- Al₄Pt₂Co in R-3m, #166, +1.2% biaxial strain in the (0001) plane: AM05 average DOS within approximately ±0.2 eV of the Fermi level 0.194 states/eV per atom, ΔE vs. the undeformed cell 4.154 meV atom⁻¹, mean in-plane normal stress in the tension-positive convention 3.861 GPa
- hcp Ir in P6₃/mmc, #194, +3.6% biaxial strain in the (11-20) plane, other dimensions held: optB88-vdW average DOS within approximately ±0.2 eV of the Fermi level 1.439 states/eV per atom, average Fermi velocity 4.637 10⁵ m/s, ΔE vs. the undeformed cell 81.71 meV atom⁻¹, mean in-plane normal stress in the tension-positive convention 22.47 GPa
- CaCuIn2 in Cmcm, at 0.5 GPa: PBEsol average DOS within approximately ±0.2 eV of the Fermi level 0.302 states/eV per atom
- AlW in P4/mmm, #123: SCAN average DOS within approximately ±0.2 eV of the Fermi level 0.474 states/eV per atom, average Fermi velocity 8.467 10⁵ m/s
- GaCuZnIr in F-43m, #216: PBEsol average DOS within approximately ±0.2 eV of the Fermi level 0.388 states/eV per atom, average Fermi velocity 8.066 10⁵ m/s, free-carrier plasma energy averaged over all directions 7.261 eV, directionally averaged resistivity–mean free path product 7.911 10⁻¹⁶ Ω m²
- Ga₃AgBa in I4mm, #107, +2.4% biaxial strain in the (001) plane: optB88-vdW (remark: doubtful) average DOS within approximately ±0.2 eV of the Fermi level 0.483 states/eV per atom, ΔE vs. the undeformed cell 5.347 meV atom⁻¹
- Al₄CuAg₂Ir in P3m1, #156, -0.8% uniaxial strain along [11-20]: PBEsol average DOS within approximately ±0.2 eV of the Fermi level 0.233 states/eV per atom, ΔE vs. the undeformed cell 0.389 meV atom⁻¹, uniaxial stress (+ tensile, − compressive) -1.029 GPa
- Mo₅TiSb₂ in P-4m2, #115: SG4 average DOS within approximately ±0.2 eV of the Fermi level 0.555 states/eV per atom
- TiW₂Ta₂ in I4mm, #107: HSE06 average DOS within approximately ±0.2 eV of the Fermi level 1.038 states/eV per atom
- InAg₅ in P-62m, #189: WC average DOS within approximately ±0.2 eV of the Fermi level 0.285 states/eV per atom
- Pd₇Ir in Fm-3m, #225: HSE03 (remark: doubtful) average DOS within approximately ±0.2 eV of the Fermi level 1.342 states/eV per atom
- L12 Rh₃Zr in Pm-3m, #221, +3.6% biaxial strain in the (111) plane: LDA average DOS within approximately ±0.2 eV of the Fermi level 0.950 states/eV per atom, average Fermi velocity 4.125 10⁵ m/s, ΔE vs. the undeformed cell 54.91 meV atom⁻¹, mean in-plane normal stress in the tension-positive convention 15.45 GPa
- SnAuCu in P4/nmm, #129: PBEsol average DOS within approximately ±0.2 eV of the Fermi level 0.370 states/eV per atom, free-carrier plasma energy averaged over all directions 7.436 eV, in-plane Drude plasma frequency 7.405 eV, c-axis Drude plasma frequency 7.497 eV, directionally averaged resistivity–mean free path product 9.980 10⁻¹⁶ Ω m², resistivity–mean free path product in the basal plane 9.926 10⁻¹⁶ Ω m²
- TaNiSi in F-43m, -2% biaxial strain in the (001) plane: r2SCAN average DOS within approximately ±0.2 eV of the Fermi level 0.678 states/eV per atom, average Fermi velocity 4.046 10⁵ m/s, free-carrier plasma energy averaged over all directions 4.779 eV, in-plane Drude plasma frequency 4.899 eV, c-axis Drude plasma frequency 4.530 eV, directionally averaged resistivity–mean free path product 9.471 10⁻¹⁶ Ω m²
- Cu₄Zn₅ in I4/mmm, #139: LDA average DOS within approximately ±0.2 eV of the Fermi level 0.212 states/eV per atom
- 1T-MnSe₂, +2.25% biaxial strain in the (0001) plane, other dimensions held: r2SCAN+rVV10+SOC average DOS within approximately ±0.2 eV of the Fermi level 0.278 states/eV per atom, maximum spin magnetic moment on a single atom 3.513 μB, max. abs. orbital moment on a single atom 0.023 μB; vs measured: unstrained MnSe2 (cubic, Pa-3): ordered moment 5 μB (for Mn, 4.2 K)
- Ti2ZnGa3 in R-3m, on the lattice of Zr2ZnGa3: vdW-DF2 average DOS within approximately ±0.2 eV of the Fermi level 0.771 states/eV per atom
- Cu₂TeS in Cmc2₁, #36: HSE06 average DOS within approximately ±0.2 eV of the Fermi level 0.031 states/eV per atom
- GaCo₃Sc₂ in R-3m, #166, at 5 GPa: optPBE-vdW average DOS within approximately ±0.2 eV of the Fermi level 1.155 states/eV per atom
- Al₂PtNb in P4/mmm, #123, +1.5% uniaxial strain along [001]: MN15-L average DOS within approximately ±0.2 eV of the Fermi level 0.388 states/eV per atom, average Fermi velocity 4.974 10⁵ m/s
- Rh in I4/mmm: PBEsol average DOS within approximately ±0.2 eV of the Fermi level 1.476 states/eV per atom, average Fermi velocity 5.287 10⁵ m/s
- MoTaN in P4/nmm, on the lattice of ZrTaN: PBEsol average DOS within approximately ±0.2 eV of the Fermi level 0.635 states/eV per atom, free-carrier plasma energy averaged over all directions 4.394 eV, in-plane Drude plasma frequency 4.641 eV, c-axis Drude plasma frequency 3.854 eV, directionally averaged resistivity–mean free path product 10.89 10⁻¹⁶ Ω m², resistivity–mean free path product in the basal plane 9.793 10⁻¹⁶ Ω m²
- CSi₇ in Amm2, #38: TASK average DOS within approximately ±0.2 eV of the Fermi level 0.038 states/eV per atom
- SnAgMg in F-43m, #216: BEEF-vdW average DOS within approximately ±0.2 eV of the Fermi level 0.359 states/eV per atom, average Fermi velocity 9.835 10⁵ m/s, free-carrier plasma energy averaged over all directions 6.586 eV, directionally averaged resistivity–mean free path product 12.01 10⁻¹⁶ Ω m²
- Al₃ZnLa₂ in R-3m, #166, on the lattice of Sc2ZnAl3: SCAN+rVV10 average DOS within approximately ±0.2 eV of the Fermi level 0.368 states/eV per atom
- RuV₅ in Cmmm, #65, -1.5% biaxial strain in the (100) plane: r2SCAN average DOS within approximately ±0.2 eV of the Fermi level 0.889 states/eV per atom, ΔE vs. the undeformed cell 5.103 meV atom⁻¹, mean in-plane normal stress in the tension-positive convention -4.566 GPa
- AlBNP in Pmm2, #25, -3% biaxial strain in the (010) plane: r2SCAN-L average DOS within approximately ±0.2 eV of the Fermi level 0.154 states/eV per atom, average Fermi velocity 8.822 10⁵ m/s, mean in-plane normal stress in the tension-positive convention -6.846 GPa
- gray tin (Sn), -0.5% biaxial strain in the (110) plane: HSE06 average DOS within approximately ±0.2 eV of the Fermi level 0.010 states/eV per atom, ΔE vs. the undeformed cell 0.514 meV atom⁻¹, mean in-plane normal stress in the tension-positive convention -0.475 GPa
- In₃AgLa₂ in P3m1, #156: r2SCAN+SOC average DOS within approximately ±0.2 eV of the Fermi level 0.162 states/eV per atom
- NiPtMo₂ in P4/mmm, #123: LDA (remark: doubtful) average DOS within approximately ±0.2 eV of the Fermi level 0.890 states/eV per atom, average Fermi velocity 3.220 10⁵ m/s
- Zr₃Sc in P4/mmm, #123: vdW-DF-cx average DOS within approximately ±0.2 eV of the Fermi level 1.513 states/eV per atom, average Fermi velocity 2.665 10⁵ m/s
- NiRu₂ in I4/mmm, #139: HSE06 average DOS within approximately ±0.2 eV of the Fermi level 0.897 states/eV per atom, average Fermi velocity 4.750 10⁵ m/s